Calculated properties

r2SCAN meta-GGA predicts that orthorhombic Swarts reagent (Ama2) has a ρ of 4.52 g/cm3, a formation energy with respect to competing phases of -81 meV per atom and an E_coh of 3.78 eV atom⁻¹. Experimentally, SbF3 (Ama2) has a density of 4.379 g/cm³ (orthorhombic, 294 K) and a cohesive energy of 3.66 eV per atom (heats of formation).
optB86b-vdW gives HfH2Br2 (P-3m1) a ρ of 7.25 g/cm3 and a formation energy with respect to competing phases of 88 meV per atom.
DFT (PBEsol) gives tetragonal BaPt2B (P4/mbm) a ρ of 10.24 g/cm3 and an electronic DOS g(EF) of 0.54 per eV per atom.
r²SCAN+D4 predicts that tetragonal thorium ditelluride (P4/nmm) has a ρ of 8.32 g/cm3 and a formation energy with respect to competing phases of 116 meV per atom.
r2SCAN meta-GGA predicts that cubic SrPd3Be (Pm-3m) has a ρ of 8.00 g/cm3, a formation energy with respect to competing phases of 79 meV per atom and an electronic DOS g(EF) of 0.26 per eV per atom.
r2SCAN meta-GGA predicts that tetragonal K3RhGe (P4/nmm) has a ρ of 2.16 g/cm3, a formation energy with respect to competing phases of 20 meV per atom, an E_coh of 2.64 eV atom⁻¹ and an electronic DOS g(EF) of 0.46 per eV per atom.
r2SCAN meta-GGA gives Pd3CdH (Pm-3m) a ρ of 10.92 g/cm3, a formation energy with respect to competing phases of -52 meV per atom, an E_coh of 3.45 eV atom⁻¹ and an electronic DOS g(EF) of 0.55 per eV per atom.
DFT (PBEsol) gives Rb2Pd2PbSn (Pm) a ρ of 6.24 g/cm3 and an electronic DOS g(EF) of 0.24 per eV per atom.